Formula & Space group & System & Method & Remark & Result \\
\hline
Sc2S3 & Fddd & P on S's site, site 32h at 0.12 0.37 0.21 & r2SCAN with HSE06 band edges & further charges may be stable & transition level above valence band (+3/0) 0.70 eV; transition level below conduction band (+3/0) 1.29 eV; transition level above valence band (0/-1) 0.78 eV; transition level below conduction band (0/-1) 1.21 eV \\
HfZrO4 & Pc & Ga on Hf's site next to Mg on Hf's site, an ordered alloy & HSE06 & some electrons of Ga_Hf–Mg_Hf(-5) may be the host's own; Ga_Hf–Mg_Hf(-5) may not be converged; the host may rearrange around Ga_Hf–Mg_Hf(-5) & transition level above valence band (-3/-5) 5.52 eV; transition level below conduction band (-3/-5) 0.07 eV \\
rhombohedral barium bismuthate & - & Va_O defect & HSE06 & - & transition level above valence band (+2/0) 0.49 eV; transition level below conduction band (+2/0) 0.27 eV \\
GaPSeS3 & P1, #1 & S_i defect & r2SCAN with HSE06 band edges & further charges may be stable & transition level above valence band (+2/0) 0.46 eV; transition level below conduction band (+2/0) 2.68 eV \\
wurtzite GaN & P63mc & Cd on Ga's site next to Li on Ga's site & HSE06 & the host may rearrange around Cd_Ga–Li_Ga(0) & transition level above valence band (0/-2) 1.12 eV; transition level below conduction band (0/-2) 2.08 eV \\
tetragonal barium titanate & - & O_i defect & DD-RSH-CAM & By its imaginary polar vibration the perfect crystal would distort at 0 K, and these numbers are for the undistorted form & transition level above valence band (+2/+1) 0.41 eV; transition level below conduction band (+2/+1) 3.93 eV; transition level above valence band (+1/0) 1.31 eV; transition level below conduction band (+1/0) 3.03 eV; transition level above valence band (0/-2) 3.23 eV; transition level below conduction band (0/-2) 1.11 eV \\
Si2(CN2)N2 & Aea2 & Ti on C's site & DD-RSH-CAM & - & transition level above valence band (+2/+1) 0.83 eV; transition level below conduction band (+2/+1) 6.63 eV; transition level above valence band (+1/0) 2.58 eV; transition level below conduction band (+1/0) 4.88 eV; transition level above valence band (0/-2) 5.21 eV; transition level below conduction band (0/-2) 2.25 eV \\
aragonite-type praseodymium borate & - & H_i defect & DD-RSH-CAM & 4f levels left out & transition level above valence band (+1/-1) 5.24 eV; transition level below conduction band (+1/-1) 2.78 eV \\
magnesium orthosilicate (Mg2SiO4) & P-3m1, #164 & Si_i defect & HSE06 & further charges may be stable & transition level above valence band (+4/+2) 3.10 eV; transition level below conduction band (+4/+2) 3.56 eV; transition level above valence band (+2/+1) 4.70 eV; transition level below conduction band (+2/+1) 1.96 eV; transition level above valence band (+1/0) 5.03 eV; transition level below conduction band (+1/0) 1.64 eV \\
K3(SeO4)F & I4/mcm, #140 & Sm_K defect, Wyckoff position 8h (0.19, 0.69, 0) & DD-RSH-CAM & further charges may be stable; 4f levels left out & transition level above valence band (+2/0) 6.48 eV; transition level below conduction band (+2/0) 3.11 eV \\
tetradymite-type Sb2Te2Se & - & Va_Se defect & HSE06 & - & transition level above valence band (+2/+1) 0.35 eV; transition level below conduction band (+2/+1) 0.00 eV; transition level above valence band (+1/0) 0.35 eV; transition level below conduction band (+1/0) 0.00 eV \\
rutile germanium dioxide & - & nearest-neighbor F_O–Va_O pair & HSE06 & at or just beyond a band edge in HSE06 & transition level above valence band (0/-1) 3.95 eV; transition level below conduction band (0/-1) -0.21 eV \\
Ag2SnSeS2 & Cmc21, #36 & Va_Se defect & DD-RSH-CAM & further charges may be stable & transition level above valence band (0/-1) 1.07 eV; transition level below conduction band (0/-1) 0.28 eV \\
BiSb7Te12 & C2/m, #12 & F_Te defect, crystallographic position 8j, x/a = 0.03, y/b = 0.38, z/c = 0.35 & r2SCAN+rVV10 with HSE06 band edges & - & transition level above valence band (+1/-1) 0.37 eV; transition level below conduction band (+1/-1) 0.11 eV \\
BaMg3TiN4 & Cm & K on Ba's site & HSE06 & further charges may be stable & transition level above valence band (0/-1) 0.58 eV; transition level below conduction band (0/-1) 2.75 eV \\
AgGeSiP3 & Cm, #8 & Va_Si defect & HSE06 & - & transition level above valence band (0/-1) 0.04 eV; transition level below conduction band (0/-1) 0.27 eV; transition level above valence band (-1/-2) 0.18 eV; transition level below conduction band (-1/-2) 0.13 eV \\
alpha-quartz SiO2 & P3221 & B on Si's site next to interstitial H & PBE0 & B_Si–H_i(-2) is lower with its parts further apart; the host may rearrange around B_Si–H_i(-2) & transition level above valence band (0/-2) 7.27 eV \\
MgTa2Ir3Sb3 & Cc, #9 & C_Sb defect, Wyck. 4a, frac. coords. 0.25 0.25 0.26 & r2SCAN with HSE06 band edges & - & transition level above valence band (0/-1) 0.74 eV; transition level below conduction band (0/-1) 0.78 eV \\
sinoite (disilicon dinitride oxide) & - & Hf_Si defect & DD-RSH-CAM & - & transition level above valence band (+1/0) 0.97 eV; transition level below conduction band (+1/0) 7.16 eV; transition level above valence band (0/-2) 6.71 eV; transition level below conduction band (0/-2) 1.42 eV; transition level above valence band (-2/-3) 8.11 eV; transition level below conduction band (-2/-3) 0.02 eV \\
TbHo3S6 & P21/m, #11 & Va_Ho defect, 2e site (0.16, 0.25, 0.58) & r2SCAN with HSE06 band edges & 4f levels left out & transition level above valence band (+1/-1) 0.82 eV; transition level below conduction band (+1/-1) 1.08 eV; transition level above valence band (-1/-3) 1.07 eV; transition level below conduction band (-1/-3) 0.83 eV \\
rutile titanium dioxide & P42/mnm, #136 & nearest-neighbor Al_Ti–Mg_Ti pair & HSE06 & sensitive to the host's soft mode & transition level above valence band (0/-3) 0.57 eV; transition level below conduction band (0/-3) 2.81 eV \\
1T-SnSe2 & P-3m1 & Pr on Sn's site & r2SCAN+rVV10 with HSE06 band edges & 4f levels left out & transition level above valence band (0/-1) 0.42 eV; transition level below conduction band (0/-1) 0.88 eV \\
γ-bismuth triborate & - & Be_B defect, 4e site (0.32, 0.66, 0.79) & r2SCAN with HSE06 band edges & further charges may be stable & transition level above valence band (0/-1) 1.09 eV; transition level below conduction band (0/-1) 3.84 eV \\
Cu2CdGeTe2Se2 & Fmm2 & Sb on Ge's site & r2SCAN+rVV10 with HSE06 band edges & - & transition level above valence band (+1/0) 0.45 eV; transition level below conduction band (+1/0) 0.16 eV \\